Calculated properties

When Al$_6$N$_5$P [P3m1] is calculated with PBE, the average DOS within approximately ±0.4 eV of the Fermi level is 0.072 states/eV per atom.
When NbNiSi [P4$_2$/mmc] is calculated with r2SCAN, the average DOS within approximately ±0.4 eV of the Fermi level is 0.838 states/eV per atom.